Simulation summary

DFT-r2SCAN gives Ag₂PuS₃ in Immm, #71 an E_f of -1.0 eV/atom.
r2SCAN+rVV10 gives RbAg₂ICl₆ in P1, #1 an E_f of -0.8 eV/atom.